Compound; Space group; System; Method; Highest principal lattice thermal conductivity (LTC) at 300 K from an r2SCAN phonon BTE calculation [W m-1 K-1]; Average LTC at 300 K excluding isotope scattering, from r2SCAN Boltzmann transport calculations [W m-1 K-1]; Four-phonon scattering rate of heat-carrying phonons normalized to their total rate at 300 K (Boltzmann equation, r2SCAN functional) [%]; Phonon mean free path at 50% cumulative lattice thermal conductivity at 300 K (BTE, r2SCAN) [nm]; κ_lat along the a axis at 300 K from the phonon Boltzmann equation in r2SCAN [W m-1 K-1]; Phonon thermal conductivity along b at 300 K from r²SCAN Boltzmann transport calculations [W m-1 K-1]
ZnBe2Te3; Cmc2_1, no. 36; temperature: 300; r2SCAN meta-GGA; 19.43; 19.44; 6.9; 203.1; 16.86; 17.62
AlIrTeO6; P4_2nm, no. 102; temperature: 300; r2SCAN meta-GGA; 33.82; 30.49; 3.2; 105.1; 27.97; 27.97
KGaGeAs2; R3m, no. 160; temperature: 300; r2SCAN+rVV10; 7.75; 6.49; 11.3; 23.3; 7.75; 7.75
Cu2GeO3; Cmc2_1, no. 36; temperature: 300; r2SCAN meta-GGA; 4.15; 2.71; 34.4; 6.5; 1.19; 2.71